DFT results

crystal	space group	method	result
monoclinic TeBr4	C2/c	r2SCAN+rVV10	principal component of the electric field gradient at the tellurium site -11.1 ×10²¹ V/m²; electric field gradient asymmetry η at the tellurium nucleus 0.29
1T-NbTe2	-	r2SCAN+rVV10	principal component of the electric field gradient at the niobium site -7.88 ×10²¹ V/m²; electric field gradient asymmetry η at the niobium nucleus 0.00; abs(CQ) for Nb 61.0 MHz; highest pure quadrupole resonance frequency of niobium 10.2 MHz; principal component of the electric field gradient at the tellurium site -12.2 ×10²¹ V/m²; electric field gradient asymmetry η at the tellurium nucleus 0.00
monoclinic C10H8AgClN2	C2/c	r2SCAN+rVV10	principal component of the electric field gradient at the chlorine site -5.13 ×10²¹ V/m²; electric field gradient asymmetry η at the chlorine nucleus 0.49; abs(CQ) for Cl 10.1 MHz; highest pure quadrupole resonance frequency of chlorine 5.27 MHz
orthorhombic silver sulfide (Ag3S2)	Fdd2	r²SCAN	principal component of the electric field gradient at the sulfur site -3.38 ×10²¹ V/m²; electric field gradient asymmetry η at the sulfur nucleus 0.74; abs(CQ) for S 5.67 MHz; highest pure quadrupole resonance frequency of sulfur 3.09 MHz